Ba3 N2 O12 Si6 (space group P3̄, No. 147)
functional: r2SCAN
effective mass of conduction electrons within the a–b plane: 0.56 m_0
electron mass parallel to the c-axis: 0.49 m_0

Cs3 O3 Tl1 (space group C2/m, No. 12)
functional: r2SCAN+rVV10
effective electron mass at 11° to the [101] direction: 0.45 m_0
electron effective mass along b: 0.50 m_0
effective electron mass at 6° to the [101̄] direction: 0.69 m_0

C26H48Cl2P2Pd (space group P1)
functional: r2SCAN+rVV10
effective electron mass in the a direction: 1.6 m_0
effective mass of electrons at an angle of 8° to the normal of the ab plane: 31 m_0

Bi2 Li3 Pu1 S6 (space group C2/m, No. 12)
functional: r2SCAN
electron effective mass along b: 5.2 m_0
conduction-band effective mass at 4° from the a axis: 6.5 m_0
effective mass of electrons at an angle of 4° to the normal of the ab plane: 28 m_0

Mg1 Mn2 S4 (space group Imma, No. 74)
functional: r2SCAN
effective electron mass in the a direction: 0.49 m_0
electron effective mass along b: 0.94 m_0
electron mass parallel to the c-axis: 1.9 m_0

orthorhombic-I zirconia (space group Pbca, No. 61)
functional: r2SCAN
electron mass parallel to the c-axis: 1.3 m_0
effective electron mass in the a direction: 1.9 m_0
electron effective mass along b: 5.3 m_0

Er1 O7 P2 Rb1 (space group P2₁/c, No. 14)
functional: r2SCAN
effective electron mass at 13° to the [101̄] direction: 0.51 m_0
electron effective mass along b: 0.53 m_0
effective electron mass at 6° to the [101] direction: 0.56 m_0

C₇H₆HgI₂N₂ (space group P2₁/c, No. 14)
functional: r2SCAN+rVV10
effective electron mass in the a direction: 0.49 m_0
electron effective mass along b: 1.0 m_0
effective mass of electrons along the ab-plane normal: 8.1 m_0

Hf2 N2 O1 (space group C2/c, No. 15)
functional: r2SCAN
electron effective mass along b: 1.6 m_0
effective electron mass at 23° to the [101] direction: 1.8 m_0
effective electron mass m*e (∥ [101̄]): 2.4 m_0

Br3 K1 Ni1 (space group P6₃/mmc, No. 194)
functional: r2SCAN+U+rVV10
effective mass of conduction electrons within the a–b plane: 4.0 m_0
electron mass parallel to the c-axis: 20 m_0

Ba4 Ga2 S5 Te2 (space group P4/mbm, No. 127)
functional: r2SCAN+rVV10
effective mass of conduction electrons within the a–b plane: 1.2 m_0
electron mass parallel to the c-axis: 0.68 m_0

Br6 In2 Na1 Tl3 (space group C2/m, No. 12)
functional: r2SCAN+rVV10
electron effective mass along b: 0.31 m_0
effective electron mass m*e (∥ [101]): 0.35 m_0
effective electron mass m*e (∥ [101̄]): 0.43 m_0

Ac2 K3 O6 Pu1 (space group C2/m, No. 12)
functional: r2SCAN
conduction-band effective mass at 5° from the a axis: 0.87 m_0
effective mass of electrons at an angle of 5° to the normal of the ab plane: 1.1 m_0
electron effective mass along b: 1.9 m_0

Cl2 Cr2 O1 (space group Fddd, No. 70)
functional: r2SCAN+U
electron effective mass along b: 3.1 m_0
electron mass parallel to the c-axis: 3.2 m_0
effective electron mass in the a direction: 4.6 m_0

Ba2 Cl1 Mn1 O7 Si2 (space group P4bm, No. 100)
functional: r2SCAN+U
effective mass of conduction electrons within the a–b plane: 1.8 m_0

C₂₄H₁₂B₂N₄S₄ (space group P1̄, No. 2)
functional: r2SCAN+rVV10
electron effective mass me* (10° off the b-axis): 1.6 m_0
conduction-band effective mass at 13° from the a axis: 10 m_0
electron effective mass along a direction 13° from [001]: 15 m_0

CaNi2O4 (space group P2/c)
functional: r2SCAN+U
electron effective mass along b: 1.6 m_0
electron effective mass along a direction 16° from [001]: 1.7 m_0
effective electron mass at 16° to the a* axis: 7.4 m_0

KAgAl2Cl8 (space group R-3)
functional: r2SCAN+rVV10
effective mass of conduction electrons within the a–b plane: 0.47 m_0
electron mass parallel to the c-axis: 0.55 m_0

Co1 K1 Np2 S4 (space group Cmcm, No. 63)
functional: r2SCAN
effective electron mass in the a direction: 0.53 m_0
electron effective mass along b: 1.0 m_0
electron mass parallel to the c-axis: 9.0 m_0

Ba3 O1 Si1 (space group Imma, No. 74)
functional: r2SCAN+rVV10
electron effective mass along b: 0.22 m_0
effective electron mass in the a direction: 0.45 m_0
electron mass parallel to the c-axis: 0.51 m_0

Br6 Cd1 Mn1 Tl2 (space group R3̄, No. 148)
functional: r2SCAN+U+rVV10
effective mass of conduction electrons within the a–b plane: 0.58 m_0
electron mass parallel to the c-axis: 0.41 m_0

Cu1 Mn1 S4 Tl2 (space group Fddd, No. 70)
functional: r2SCAN
effective electron mass in the a direction: 1.1 m_0
electron effective mass along b: 1.3 m_0
electron mass parallel to the c-axis: 3.6 m_0

Cl1 H1 Zn1 (space group P2₁/c, No. 14)
functional: r2SCAN+rVV10
electron effective mass along a direction 3° from [001]: 0.38 m_0
electron effective mass along b: 0.43 m_0
effective electron mass at 3° to the a* axis: 0.56 m_0

C₂H₅ClN₄ (space group P2₁/c, No. 14)
functional: r2SCAN+rVV10
effective electron mass at 17° to the a* axis: 3.1 m_0
electron effective mass along a direction 17° from [001]: 12 m_0
electron effective mass along b: 28 m_0